theta-Al2O3 (C2/m), vacancy of O next to a vacancy of O, charge -1, spin 1/2, on the O site with 3 Al at a mean 1.83 Å and the O site with 3 Al at a mean 1.79 Å, about C1 symmetry, nucleus: O with 4 Al at 1.79 to 2.07 Å, 2.07 Å from the atom with the most spin by r2SCAN on HSE06 geometries → oxygen-17 quadrupole coupling constant (QCC) -1.67 MHz, net spin within the atom's Voronoi cell 0.033 electrons
monoclinic gallium oxide, sulfur on the oxygen site complexed with iron on the gallium site, charge 0, spin 5/2, on the O site with 3 Ga at a mean 1.91 Å and the Ga site with 6 O at a mean 2.00 Å, about C1 symmetry, nucleus: O with 3 Ga at 1.86 to 2.10 Å and 1 Fe at 2.15 Å, 2.15 Å from the atom with the most spin by r2SCAN on HSE06 geometries → oxygen-17 quadrupole coupling constant (QCC) -2.18 MHz, net spin within the atom's Voronoi cell 0.080 electrons
monoclinic hafnium oxide, tin on the hafnium site complexed with sulfur on the oxygen site, charge +1, spin 1/2, on the O site with 3 Hf at a mean 2.08 Å, about C1 symmetry, nucleus: O with 3 Hf at 2.08 to 2.14 Å, 2.97 Å from the atom with the most spin by r2SCAN on HSE06 geometries (remark: this charge is never the stable one) → oxygen-17 quadrupole coupling constant (QCC) 1.71 MHz, net spin within the atom's Voronoi cell 0.032 electrons
monoclinic zirconia (P2_1/c), lanthanum on the zirconium site complexed with gallium on the zirconium site, charge -1, spin 1/2, about C1 symmetry, nucleus: O with 3 Zr at 2.06 to 2.14 Å, 2.71 Å from the atom with the most spin by r2SCAN on HSE06 geometries (remark: this charge is never the stable one) → oxygen-17 quadrupole coupling constant (QCC) -0.41 MHz, net spin within the atom's Voronoi cell 0.023 electrons
hafnon (hafnium silicate), phosphorus on the silicon site complexed with boron on the silicon site, charge -1, spin 1/2, about C1 symmetry, nucleus: O with 1 P at 1.68 Å and 2 Hf at 2.11 to 2.18 Å, 1.68 Å from the atom with the most spin by r2SCAN on HSE06 geometries (remark: this charge is never the stable one) → oxygen-17 quadrupole coupling constant (QCC) -3.99 MHz, net spin within the atom's Voronoi cell 0.167 electrons